compound, symmetry, system, method, result
Nb2RuMo, C2/m, -, DFT (PBEsol), "density of states within about 0.2 eV of the Fermi level 0.730 states/eV per atom; mean Fermi velocity 5.372 10⁵ m/s; shear modulus (Hill average) 100.0 GPa; Young's modulus (Hill average) 263.6 GPa; Drude plasma energy (mean over directions) 6.760 eV; resistivity times mean free path, ρλ (mean over directions) 7.049 10⁻¹⁶ Ω m²"
Au₂BaSn₂, "I4/mmm, No. 139", sheared by +3% between the [110] and [001] axes, MS-PBEl, density of states within about 0.2 eV of the Fermi level 0.445 states/eV per atom; energy relative to the unstrained cell 2.366 meV/atom; shear stress 0.977 GPa
Mg₂Si₂Sr, "I4/mmm, No. 139", at the lattice parameters of BaMg₂Si₂, HSE06 hybrid DFT, density of states within about 0.2 eV of the Fermi level 0.171 states/eV per atom
C15 TaV₂, -, -2% uniaxial deformation along [110], r²SCAN+SOC, "density of states within about 0.2 eV of the Fermi level 1.286 states/eV per atom; energy relative to the unstrained cell 1.968 meV/atom; uniaxial stress, positive in tension -2.264 GPa"